Computed values

r2SCAN meta-GGA gives an O atom (bonded to 2 In and 3 Zn; to 2 In and 2 Zn without the defect; 2.42 Å from the defect) at an O vacancy (charge +2; the missing O was bonded to 1 In, 1 Ga and 2 Zn; nearest metals Zn at 1.8 Å, Zn at 1.8 Å, Ga at 2.7 Å, In at 3.0 Å and Zn at 3.0 Å) in amorphous InGaZnO4 (cooled at 3 K/ps) (remark: such values missed their lab check; a learned potential made the glass; includes a lasting rearrangement of the glass) an electric quadrupole coupling constant C_Q of the O-17 nucleus of 3.41 MHz and an EFG tensor asymmetry of 0.23.